DFT results

PBEsol run on tetragonal GeSi2(110) surface [I41/amd, tetragonal], 9.6 Å film, hydrogen-capped finished: EA = 3.72 eV
PBEsol run on orthorhombic KP(100) surface [P212121, orthorhombic], 12.0 Å film finished: EA = 2.47 eV
LDA run on rhombohedral ordered GaSe0.5S0.5 [R3m, rhombohedral], two-dimensional (2D) nanosheet, 3 layers (remark: doubtful) finished: EA = 3.95 eV
r2SCAN run on rhombohedral HgCdSeTe(11-20) surface [R3m, rhombohedral], 8.9 Å film finished: EA = 4.37 eV
SOGGA run on ZrHfS2Se2, two-dimensional (2D) nanosheet finished: EA = 5.05 eV
r2SCAN run on orthorhombic Ga2NP(110) surface [Pmc21, orthorhombic], 15.2 Å film finished: EA = 4.11 eV
LDA run on RbAgH2Br4 [I222], (010) surface, 4.0 Å film finished: EA = 2.35 eV
r2SCAN+rVV10 run on orthorhombic TaScO4(100) surface [Pmn21, orthorhombic], 7.8 Å film finished: EA = 2.66 eV
r2SCAN+rVV10 run on monoclinic Sn2Ti2ZrS10 [C2/m, monoclinic], two-dimensional (2D) nanosheet, 1 layer finished: EA = 5.84 eV
PBEsol run on GeO2 [Cc], (010) surface, 8.9 Å film (remark: doubtful: the cell isn't fully relaxed) finished: EA = 5.16 eV
OFR2 run on RbNa2Bi [Pmmn], (010) surface, 10.8 Å film finished: EA = 2.44 eV
r2SCAN+D3(BJ) run on tetragonal NbRb2O3F(100) surface [I4mm, tetragonal], 10.0 Å film finished: EA = 3.04 eV